DFT results

[r2SCAN] Sn3NO4F3 (R3, rhombohedral): heat of formation = -1.38 eV atom⁻¹